First-principles data

r²SCAN gives zinc in an interstitial position in tetragonal Ca2PdIn8 (P4/mmm) an intercalation voltage for one added Zn atom of -0.12 V, a relaxation volume of one Zn interstitial of 21.9 Å3 and a change in the cell's net magnetic moment due to a single zinc interstitial of 0.00 Bohr magnetons. r²SCAN gives zinc in an interstitial position in cubic CuGa5O8 (F-43m) (remark: with one Cu atom pushed out of its site) an intercalation voltage for one added Zn atom of -0.76 V and a relaxation volume of one Zn interstitial of 19.6 Å3.